Simulation summary

GeSi8As7 [P-3m1, trigonal] / DFT-r2SCAN / net moment: 0.0 μB per atom
Zn2BeTe2Se [Cmc21, orthorhombic] / r2SCAN+rVV10 / net moment: 0.0 μB per atom
MgMnTi3O8 [R3m] / r2SCAN+U / net moment: 0.0 μB per atom
Ag2Ga2TeS3 [C2] / DFT-r2SCAN / net moment: 0.0 μB per atom
AuSbTe [P213, cubic] / r2SCAN+rVV10 / net moment: 0.0 μB per atom
ThZr2N4 [Fd-3m, cubic] / r2SCANh / net moment: 0.0 μB per atom
Ti11Fe25Ge12 [P4/mmm, tetragonal] / DFT-r2SCAN (remark: the magnetic order is undecided) / net moment: 0.1 μB per atom
NbMo [Pm-3m, cubic] / DFT-r2SCAN / net moment: 0.0 μB per atom